Simulation summary

[optB88-vdW//r2SCAN+rVV10] clean Cu(111), inhibitor layer of (dimethylamino)trimethylsilane (bound by SiMe3(NMe2) → SiC5H14N* + ½ H2), supercell area of 1.48 nm² (remark: r2SCAN+rVV10 missed its lab check on layers' densities and losses; the full layer is unfavourable at 200 °C and 100 Pa; the full layer's count is a toss-up; this layer may not form): mean reaction energy of the molecules added between 2 and 2.7 per nm² = 0.06 eV, mean reaction energy of the molecules added between 2.7 and 3.4 per nm² = 1.54 eV
[r2SCAN + Boltzmann transport with a constant mean free path] BaCu2Sb2 in P4/nmm, r2SCAN structure (remark: this method missed its lab check; so anisotropic that a polycrystal's value can lie far from the mean): low-field ordinary Hall constant at 295 K for a field applied along the a direction (positive if hole-like) = 7.41 ×10⁻¹⁰ m³/C, low-field ordinary Hall coefficient RH at 295 K for B ∥ c = 2.19 ×10⁻¹⁰ m³/C, ordinary RH at 295 K (low-field limit, directional average, negative if electron-like) = 5.67 ×10⁻¹⁰ m³/C